PET-OMat-S (machine-learned potential) predicts that zirconium titanium cobalt antimonide (ZrTiCo$_{2}$Sb$_{2}$) [P$\bar{4}$m2, #115] has a mixing enthalpy with respect to F$\bar{4}$3m TiCoSb and F$\bar{4}$3m ZrCoSb of 15.57 meV/atom.